DFT results

niobium lead sulfide NbPb7S2 (space group #187), wavelength: 633, thickness: 10 by r2SCAN+rVV10, from the optical spectrum => free-carrier plasma frequency ω_p 6.17 eV
zirconium nickel phosphide ZrNiP (space group #194), wavelength: 633, thickness: 10 by r2SCAN, from the optical spectrum => free-carrier plasma frequency ω_p 4.20 eV
intermetallic YCo3Zn2 (space group #191), wavelength: 633, thickness: 10 by r2SCAN, from the optical spectrum => free-carrier plasma frequency ω_p 4.42 eV
manganese hafnium nitride MnHf3N3 (space group #123), wavelength: 633, thickness: 10 by r2SCAN, from the optical spectrum => free-carrier plasma frequency ω_p 5.06 eV
rhenium boride Re7B3 (space group #186), wavelength: 633, thickness: 10 by r2SCAN, from the optical spectrum => free-carrier plasma frequency ω_p 3.16 eV
Ca2YN2 (space group P-3m1), wavelength: 633, thickness: 10 by r2SCAN, from the optical spectrum => free-carrier plasma frequency ω_p 2.40 eV